Simulation summary

According to HSE06, Zr6CSb (R-3) has an elastic constant C33 of 208.5 GPa, an elastic constant C44 of 59.10 GPa, a ν_VRH of 0.275, a v_L (polycrystal) of 5.420 km s⁻¹, a polycrystalline shear wave velocity of 3.020 km s⁻¹ and an elastic-constant Debye temperature T_D of 363.7 K.

According to PBEsol, rhombohedral CsRb₂Na₃P₂ (R3̄m) has an elastic constant C33 of 32.87 GPa, an elastic constant C44 of 8.07 GPa, a ν_VRH of 0.304, a v_L (polycrystal) of 2.887 km s⁻¹, a polycrystalline shear wave velocity of 1.532 km s⁻¹ and an elastic-constant Debye temperature T_D of 155.8 K.

At the PBEsol level, Sc4Ir2Au (R-3m) shows an elastic constant C33 of 187.9 GPa, an elastic constant C44 of 57.99 GPa, a ν_VRH of 0.333, a v_L (polycrystal) of 4.489 km s⁻¹, a polycrystalline shear wave velocity of 2.246 km s⁻¹ and an elastic-constant Debye temperature T_D of 282.1 K.

According to PBEsol, tetragonal Sr₅Ga (P4/mmm) has an elastic constant C33 of 25.91 GPa, an elastic constant C44 of 11.55 GPa, a direction-averaged Drude plasma frequency of 2.055 eV, a Drude ħω_p (ab-plane component) of 2.316 eV, a free-carrier plasma energy in the c direction of 1.393 eV and a ρ × λ (directional average) of 38.87 10⁻¹⁶ Ω m².

According to PBEsol, rhombohedral La₃Au₃Bi₂SbH₃ (R3) has an elastic constant C33 of 82.29 GPa, an elastic constant C44 of 47.05 GPa, a ν_VRH of 0.274, a v_L (polycrystal) of 3.475 km s⁻¹, a polycrystalline shear wave velocity of 1.940 km s⁻¹ and an elastic-constant Debye temperature T_D of 233.5 K.

At the PBEsol level, tetragonal Ba₄La₂AlInO₂ (I4/mmm) shows an elastic constant C33 of 86.22 GPa, an elastic constant C44 of 27.73 GPa, a ν_VRH of 0.276, a v_L (polycrystal) of 3.661 km s⁻¹, a polycrystalline shear wave velocity of 2.037 km s⁻¹ and an elastic-constant Debye temperature T_D of 220.2 K.

At the PBEsol level, TiNiSi2 (P4/nmm) shows an elastic constant C33 of 213.1 GPa, an elastic constant C44 of 123.0 GPa, a ν_VRH of 0.228, a v_L (polycrystal) of 7.329 km s⁻¹, a polycrystalline shear wave velocity of 4.353 km s⁻¹ and an elastic-constant Debye temperature T_D of 610.1 K.

According to PBEsol, PdCu2Sn4 (R-3m) has an elastic constant C33 of 143.9 GPa, an elastic constant C44 of 39.57 GPa, a ν_VRH of 0.344, a v_L (polycrystal) of 3.968 km s⁻¹, a polycrystalline shear wave velocity of 1.936 km s⁻¹ and an elastic-constant Debye temperature T_D of 238.4 K.